crystal & space group & system & functional & remark & result \\
\hline
wurtzite GaN & P63mc & Ge on Ga's site next to Li on Ga's site, charge 0, spin 1/2, about Cs symmetry, nucleus: Ga with 4 N at 1.93 to 1.96 Å, 1.94 Å from the atom with the most spin, mean of 2 alike & r2SCAN on HSE06 geometries & the isotropic part lacks core polarization; in a test radical the isotropic part was over 25% off the all-electron value & isotropic hyperfine parameter a(⁶⁹Ga) -92.8 MHz; b(⁶⁹Ga) (axial hf term, A∥ = a + 2b) 1.06 MHz \\
HfSiO4 & I4_1/amd & defect pair of titanium at the hafnium position and nitrogen at the oxygen position, charge -1, atom: Hf with 7 O at 2.10 to 2.30 Å and 1 N at 2.25 Å, 2.2 Å from the defect & r2SCAN ΔSCF & such values missed their lab check, which had only other elements; the frozen core may make Hf's shifts 10 to 20% too large & Hf 4f core-electron binding energy shift (ΔCEBE) relative to the pristine lattice -0.61 eV; initial-state contribution to the Hf 4f core-level shift relative to the perfect crystal -0.50 eV; screening contribution to the Hf 4f binding-energy shift with respect to the pristine crystal -0.11 eV \\